When gaseous FeCl2(CO)⁺ (sextet, cation of: carbonyldichloroiron) is calculated with ωB97X-D3(BJ), the E$_{ZPE}$ is 0.270 eV, the harmonic frequency of the softest vibrational mode is 38 cm⁻¹ and the highest harmonic frequency is 2372 cm⁻¹.
When the reaction Al(CH3)Cl* → AlCl* + CH3* on W(110) is calculated with optB88-vdW//rev-vdW-DF2 (remark: the same calculation in rev-vdW-DF2 missed its lab check; a bond is so stretched that an adsorbate may be little more than its pieces; the barrier may be far too high, as the path may not begin at the reactant's lowest pose), the forward barrier E$_a$,fwd, referenced to the adsorbed reactant is 0.56 eV.